First-principles data

* amorphous Ga₂O₃ (a-Ga₂O₃), O atom (bonded to 3 Ga; 2.90 Å from the defect) at interstitial H (charge -1; as H on metal; nearest metals Ga at 1.6 Å, Ga at 1.8 Å, Ga at 2.8 Å, Ga at 2.8 Å and Ga at 3.0 Å): LAK on r2SCAN geometries (remark: such values missed their lab check; a learned potential made the glass; usually not the lowest form at this charge; includes a lasting rearrangement of the glass) quadrupole coupling C_Q of ¹⁷O 5.63 MHz
* MFM capacitor at V = 0 (film: Pca21 Hf₀.₅Zr₀.₅O₂ (001), both electrodes: IrO₂ (100) with O termination), 6 cation planes thick, ordered alloy, rutile IrO2 strained to fit the film, abrupt single-domain model, polarization counted from cubic fluorite, polarity named as it started, at the interface that the polarization points toward: r2SCAN+rVV10 (remark: not checked against measurements; the film distorted out of its phase; the film reconstructed here) areal density of contacts from the film's O to the electrode's Ir 7.6 per nm², shortest length of contacts from the film's O to the electrode's Ir 1.89 Å, mean length of contacts from the film's O to the electrode's Ir 2.00 Å, areal density of contacts from the film's Hf to the electrode's O 5.0 per nm², shortest length of contacts from the film's Hf to the electrode's O 2.05 Å, mean length of contacts from the film's Hf to the electrode's O 2.16 Å
* hydroxyl-covered monoclinic HfO₂(1̄11) with OH densities of 2.3 nm⁻² (terminal) and 2.3 nm⁻² (bridging), surface Hf atom (bonded to 7 O; 1.8 Å below the adsorbate-free surface's top heavy atom) beside intact adsorbed TaF5, coverage 0.76 per nm²: HSE06 ΔSCF on r2SCAN+rVV10 geometries (remark: its lab check passed, but had no case like this; partly dissociated, with a bond stretched by over 18%; its calibration, in a metal, may not carry over; a bond of the surface opens; less sure for a transition metal in a compound) core-level Hf 4f7/2 binding energy (from the vacuum level of the adsorbate-free surface, calibrated to one measured line) 21.31 eV
* H diffusion along the Σ11 (332)[1-10] symmetric tilt grain boundary in bcc Mo: PBEsol (remark: the same calculation in r2SCAN missed its lab check) activation energy including any defect formation (along [1-10]) 0.81 eV, activation energy including any defect formation (along [11-3]) 0.31 eV, activation energy in the easiest direction minus the bulk's 0.14 eV, activation energy in the easiest direction minus the bulk's, plus the segregation energy -0.71 eV
* Ga on As's site near the interface of Al2O3 on cation-terminated In0.5Ga0.5As(001), 0.7 Å into the In0.5Ga0.5As from interface 2, the lower cation-terminated (001) face of In0.5Ga0.5As against Al2O3, at a site bonded to 2 Ga + 2 In: HSE06 (remark: one site in one model; a metastable level; includes a wider rearrangement of the stack; the defect moves or rebonds away from this site; not converged with the cell's size; this method missed its lab check; includes rebonding) mass-weighted displacement ΔQ between the charge states (+1/0) 11.2 amu^½ Å
* platinum dialuminide in No. 225, N interstitial defect, most stable site, N taken from NH3 with release of H2: PBEsol on rescaled r2SCAN geometries (remark: not checked against measurements; the lowest interstitial has a host atom off its site, which may take a high barrier to reach; in the undisturbed crystal it would dissolve less, bind to vacancies much more strongly and perhaps move faster) solution energy (without zero-point energy) 1.46 eV, solution energy (with zero-point energy from r2SCAN) 1.03 eV
* titanium disilicide in No. 70, random distribution of S on the Si sublattice, 11.9 per 100 lattice sites, or 18% of the Si sites, atoms at rest, averaged over directions: PBEsol + Kubo-Greenwood residual resistivity 90.8 μΩ cm, residual resistivity per defect concentration 7.6 μΩ cm per % of sites
* bixbyite indium oxide in No. 206, F interstitial defect, net spin 2 μB at charge +1 and 1 μB at charge 0: DD-r2SCAN (remark: the same atoms are lower as another defect; the host also self-traps holes; from an extrapolated curve; such barriers missed their lab check, and real ones can be far lower) classical capture barrier from the configuration-coordinate curves (hole capture at charge 0) 0.00 eV, Marcus capture barrier (hole capture at charge 0) 0.02 eV